Calculated properties

Cs2Mg2Si2O7 (P-31m) by LAK → calculated smallest direct gap 5.428 eV